Calculated properties

PBEsol gives MoNb3W4 (Cm, monoclinic) a K_0 of 263 GPa.
PET-OMAD-S (machine-learned potential) predicts that AgGa2InLa (Imm2, orthorhombic) has a K_0 of 71 GPa.
MACE-MPA-0 (machine-learned potential) gives ordered W0.5Mo0.5Ni (Pm, monoclinic) a K_0 of 243 GPa.
PET-OMat-S (machine-learned potential) gives Al2Co3Si (P4/mmm, tetragonal) a K_0 of 185 GPa.
PBEsol gives LuN2Zr (R-3m, rhombohedral) a K_0 of 229 GPa.
PBEsol predicts that VW2 (C2/m, monoclinic) has a K_0 of 282 GPa.
PBEsol predicts that CaIn2O4 (Fd-3m, cubic) has a K_0 of 131 GPa.
PBEsol predicts that Al2Ga5P3Sb4 (R3m, rhombohedral) has a K_0 of 62 GPa.
r2SCAN+D3(BJ) gives CdI3Na (C2/m, monoclinic) a K_0 of 18 GPa.
PET-OMAD-S (machine-learned potential) gives half-Heusler TiPdSn (F-43m) a K_0 of 130 GPa.
rVV10 gives ordered WSe1.5Te0.5 (Imm2, orthorhombic) a K_0 of 47 GPa.
PBEsol gives Rb2AuCuSe2 (C2/m) a K_0 of 17 GPa.